Computed values

| formula | case | method | highest stable charge state [e] | lowest stable net charge [e] |
|---|---|---|---|---|
| CuAu-I GaAlAs2 | aluminum-site palladium (Pd(Al)), an ordered alloy | DD-RSH-CAM | 1 | -2 |